Calculated properties

Ca2Mg4NiS7 (R-3m) | r2SCAN | formation enthalpy: -1.67 eV per atom
ScAsO4 (I4_1/a) | r2SCAN | compression modulus: 177 GPa
RuAg3Cl6 (C2/m) | r²SCAN+rVV10 | V/N: 22.4 A^3/atom
CaLa2MoO6 (P21/c) | r2SCAN | magnetic moment per atom: 0.00 Bohr magnetons per atom
Ti7LaO12 (Cc) | r²SCAN+U | D_calc: 4.71 g/cm³
Co2Si3 (P-3m1) | r2SCAN | magnetic moment per atom: 0.00 Bohr magnetons per atom
Ir2SrO5 (P4_2/mnm) | r²SCAN+rVV10 (remark: the magnetic order is undecided) | magnetic moment per atom: 0.20 Bohr magnetons per atom
VMn2F6 (P-31m) | r²SCAN+U | formation enthalpy: -2.93 eV per atom
LaGeP2 (P-1) | r²SCAN+rVV10 | V/N: 22.4 A^3/atom
ScMn3P3 (Cm) | r²SCAN+rVV10 | V/N: 15.0 A^3/atom
Ge5Te3 (P-3m1) | r²SCAN+rVV10 | formation enthalpy: 0.02 eV per atom
GaSe (Iba2) | vdW-DF-cx | D_calc: 5.50 g/cm³ | formation energy with respect to competing phases: 99 meV per atom; vs experimental value: GaSe (hexagonal): density = 5.03 g/cm³ (300 K)